First-principles data

| Formula | Space group | Functional | Result |
|---|---|---|---|
| Pt₄Au₅ | I4/mmm | SevenNet-l3i5 (machine-learned potential) | formation energy 0.1 eV per atom |
| TiNi2Si6 | P-3m1 | TM | density of states within about 0.2 eV of the Fermi level 0.390 states/eV per atom |